Calculated properties

We ran PBE+D3(BJ) on BiNbS2Se2 [P3m1] and found that its density is 6.536 g/cm³, its mean distance to the nearest neighbour is 2.662 Å, its lattice constant a is 3.497 Å, its lattice constant c is 12.57 Å and its mean distance from the Bi site to its 6 nearest neighbours is 2.837 Å.

When Fe3Mn [P4/mmm] is calculated with GGA-PBE, the net moment is 1.85 μB per atom.